Simulation summary

With optB88-vdW, we obtain for La2Pt3Ag3 in Amm2, No. 38 an atomic volume of 21 Å³/atom. With r2SCAN, we obtain for CuNiSbS3 in P212121, No. 19 (+1% isotropic strain within the (001) plane) an atomic volume of 19 Å³/atom. Calculations on Sn4S2OSe3Te2 in Pm, No. 6 with r2SCAN+rVV10 yield an atomic volume of 26 Å³/atom. Calculations on PdIn5 in P4/mmm, No. 123 (+0.75% axial strain in the [110] direction) with r2SCAN+rVV10 yield an atomic volume of 25 Å³/atom. With r2SCAN, we obtain for Sr3N2 in C2/m, No. 12 (-3% axial strain in the [100] direction) an atomic volume of 21 Å³/atom. With PBEsol, we obtain for HfTaNb2O8 in C2/m an atomic volume of 12 Å³/atom. Calculations on Sn2PtS3Se3 in P3m1, No. 156 (-1% axial strain in the [1-100] direction) with r2SCAN+D3(BJ) yield an atomic volume of 23 Å³/atom. Calculations on TaMo2W3Al2 in C2 with r2SCAN yield an atomic volume of 16 Å³/atom.